Computed values

formula; method; result
gas-phase protolysis PtH(MeCp)(CH3)2 + H2 → PtH2(MeCp)(CH3) + CH4; ωB97X-D3(BJ); "activation entropy at 298 K and 1 bar (from separated reactants, singlet path) -118.2 J/(mol K); zero-point contribution to the activation enthalpy (from separated reactants, singlet path) 6.7 kJ/mol"
gas-phase abstraction Nb(N(CH3)2)5 + CH3 → Nb(CH3NCH2)(N(CH3)2)4 + CH4; ωB97X-D3(BJ); "activation entropy at 298 K and 1 bar (from separated reactants, doublet path) -131.9 J/(mol K); zero-point contribution to the activation enthalpy (from separated reactants, doublet path) -2.2 kJ/mol"
the gas-phase protolysis TaH3Cp2 + HCOOH → TaH3(HCOO)Cp + CpH; ωB97X-D3(BJ); "activation entropy at 298 K and 1 bar (from separated reactants, singlet path) -150.6 J/(mol K); zero-point contribution to the activation enthalpy (from separated reactants, singlet path) -12.5 kJ/mol"
metathesis reaction Si(OCH3)4 + Zn(C2H5)2 → Si(CH2CH3)(OCH3)3 + Zn(C2H5)(CH3O) in the gas phase; ωB97X-D3(BJ); "activation entropy at 298 K and 1 bar (from separated reactants, singlet path) -231.3 J/(mol K); zero-point contribution to the activation enthalpy (from separated reactants, singlet path) 7.0 kJ/mol"
vapor-phase protonolysis (C5H5)Ru(CO)2Et + PH3 → Ru(C2H5)(PH2)(CO)2 + CpH; ωB97X-D3(BJ); "activation entropy at 298 K and 1 bar (from separated reactants, singlet path) -148.0 J/(mol K); zero-point contribution to the activation enthalpy (from separated reactants, singlet path) -4.5 kJ/mol"
gas-phase protolysis RuCp2 + CH3CH2OH → Ru(CH3CH2O)Cp + CpH; ωB97X-D3(BJ); "activation entropy at 298 K and 1 bar (from separated reactants, singlet path) -147.6 J/(mol K); zero-point contribution to the activation enthalpy (from separated reactants, singlet path) -11.9 kJ/mol"
homogeneous gas-phase protolytic reaction between SiCl4 and HBr producing SiBrCl3 and HCl; ωB97X-D3(BJ); "activation entropy at 298 K and 1 bar (from separated reactants, singlet path) -130.1 J/(mol K); zero-point contribution to the activation enthalpy (from separated reactants, singlet path) -0.8 kJ/mol"
homogeneous gas-phase protolytic reaction between Ta(CH3O)5 and HCl producing Ta(CH3O)4Cl and CH3OH; ωB97X-D3(BJ); "activation entropy at 298 K and 1 bar (from separated reactants, singlet path) -149.7 J/(mol K); zero-point contribution to the activation enthalpy (from separated reactants, singlet path) 4.1 kJ/mol"